Calculations on Bi4Rh2Mg [R-3m] with DFT-PBEsol yield a bulk modulus of 78 GPa. Calculations on Si_{C} (site 6 of 7) in VNb2Ta4C7 [R3m] (doped with 14.3% silicon) with DFT-PBEsol yield a density of electronic states g(E) within roughly 0.4 eV on either side of the Fermi level of 0.448 states/eV per atom. Calculations on the (010) surface of WV9 [P2_1/m] (4.2-Å-thick slab) with SOGGA yield an electron work function of 4.69 eV. Calculations on Cu8LiZn5 [C2/m] with PET-MAD-S 1.6 (machine-learned potential) yield a formation energy per atom of -0.12 eV/atom. With DFT-PBEsol, we obtain for AgPdO2 [P2/m] a V/N of 13.0 Å3/atom. With MACE-MPA-0 (machine-learned potential), we obtain for the (10-11) surface of Cu2Pt2Co [R-3m] (4.6-Å-thick slab) a surface energy σ of 1.71 J/m2. Calculations on an isolated sheet of Ge2PtS2Te2 [C2/m] (1 monolayer) with BEEF-vdW yield a valence band maximum below the vacuum level of 6.09 eV. Calculations on Nb_{Al}^0 (site 3 of 6) in Al6Ni3NbTa2 [Cm] (supercell of 36 atoms) with DFT-HSE06 yield a density of electronic states g(E) within roughly 0.4 eV on either side of the Fermi level of 0.467 states/eV per atom. With DFT-r2SCAN, we obtain for Cd_{In} in In2ZnPt9 [P4/mmm] (substitution level 1/4) an energy of substitution of 0.78 eV. Calculations on C_{Se} in ZnSe (zinc selenide) (doped with 6.25% carbon) with DFT-HSE06 (remark: doubtful: the cells may be in different spin or electronic states, so their differences needn't come from the stated change) yield a computed largest energy gap near the Fermi level of 2.213 eV, a total spin moment per cell of 0.250 μB and a largest local magnetic moment (spin contribution) of 0.070 μB. Experiment gives undoped ZnSe (F-43m) a band gap of 2.7 eV (bulk). With DFT-HSE06, we obtain for Ga_{Ge} in Ir5Mg2B2Ge [P4/mbm] (substitution level 1/4) a density of electronic states g(E) within roughly 0.4 eV on either side of the Fermi level of 0.122 states/eV per atom. With DFT-PBEsol, we obtain for In_{V} (6-fold site) in V3B2 [P4/mbm] (substitution level 1/18) an energy of substitution of 5.02 eV. Calculations on Si substituting for C in TlBC4N4 [C2/c] (1 in 16) with PET-OMat-S (machine-learned potential) yield an energy of substitution of 1.74 eV. Calculations on Cd4AlGa3Bi4Te4 [R3m] with SevenNet-0 (machine-learned potential) yield a shear modulus (VRH average) of 10.00 GPa, a Hill-averaged Young's modulus of 27.24 GPa, an elastic constant C11 of 46.81 GPa, an elastic constant C12 of 25.72 GPa, an elastic constant C13 of 24.23 GPa and an elastic constant C33 of 53.60 GPa. With DFT-PBEsol, we obtain for the (010) surface of ZnCa3 [Pnma] (14.9-Å-thick slab) an electron work function of 2.67 eV. Calculations on the (100) surface of CuLuAs2 [P4/nmm] (7.6-Å-thick slab) with DFT-r2SCAN yield an average nearest-neighbor distance of 2.513 Å, a film thickness (nucleus to nucleus) of 6.484 Å and a shortest interatomic distance of 2.337 Å. With DFT-PBEsol, we obtain for Te_{Se} in Y3Se2 [P-3m1] (substitution level 1/14) a density of electronic states g(E) within roughly 0.4 eV on either side of the Fermi level of 0.722 states/eV per atom. Calculations on NiRu3Sc2 [R-3m] with vdW-DF-cx yield a density of electronic states g(E) within roughly 0.4 eV on either side of the Fermi level of 0.859 states/eV per atom. Calculations on a (11-20) film of Rb2YScS4 (about 8 Å thick) with DFT-HSE06 yield an electron affinity (EA) of 1.76 eV. With DFT (LDA), we obtain for a neutral As-on-P antisite (site 6 of 6) in TaNb3AsP3 [Cm] (32-atom cell) a density of electronic states g(E) within roughly 0.4 eV on either side of the Fermi level of 0.252 states/eV per atom. With DFT-HSE06, we obtain for the (10-10) surface of SnMn [P6/mmm] (16.9-Å-thick slab) a net magnetization of 1.90 μB per atom. Calculations on Ga3As2N [Cmc2_1] with PET-MAD-S 1.6 (machine-learned potential) yield a S-wave velocity of the polycrystalline material of 3.124 km/s and a Debye temperature Θ_D from the average sound velocity of 392.7 K. With DFT-r2SCAN, we obtain for Pb_{In} (site 1 of 2) in In3Y9O2 [P-3m1] (substitution level 1/6) a cell parameter a of 6.806 Å, a c-axis lattice parameter of 8.385 Å, an avg. dopant–NN distance (12 neighbors) of 3.415 Å and a relative change in volume per atom of 0.169 %. With DFT-HSE06, we obtain for the (100) surface of RuTi2Si2 [P4/mbm] (6.1-Å-thick slab) an electron work function of 4.35 eV. With MS1, we obtain for the (100) surface of Ta4CS5 [C2/m] (7.3 Å film) a density of electronic states g(E) within roughly 0.2 eV on either side of the Fermi level of 0.274 states/eV per atom. Calculations on a neutral P vacancy (site 5 of 7) in InGaAl5P7 [R3m] (42-atom cell) with DFT (LDA) (remark: doubtful) yield a total spin moment per cell of 0.126 μB and a largest local magnetic moment (spin contribution) of 0.008 μB. Calculations on an isolated sheet of CuAsF5 [C2/c] (2-layer slab) with HSE06+D3 (remark: not the ground state) yield an average nearest-neighbor distance of 1.828 Å, a vertical distance between the top and bottom atoms of 8.130 Å and a mean interlayer d-spacing of 4.660 Å. With DFT-HSE06, we obtain for an isolated sheet of Sn2ZrSe6 a computed largest energy gap near the Fermi level of 1.092 eV and a computed E_gap (HOMO-LUMO) of 1.092 eV. Calculations on Sn4NiPd2 [R-3m] with DFT-PBEsol yield a bulk modulus of 109 GPa. With DFT-r2SCAN, we obtain for Au substituting for Ag (next to 12 Ag) in ZrAg5 [C2/m] (1 in 30) a cell parameter a of 9.777 Å, a b-axis lattice constant of 2.929 Å, a c-axis lattice parameter of 8.371 Å, an avg. dopant–NN distance (12 neighbors) of 2.920 Å and a relative change in volume per atom of 0.027 %. Calculations on AuNb2 [Fmmm] with DFT-HSE06 yield a Debye temperature Θ_D from the average sound velocity of 246.0 K. Calculations on Cu2Ni3Co [Pmn2_1] with EAM (force field) yield a V/N of 11.3 Å3/atom.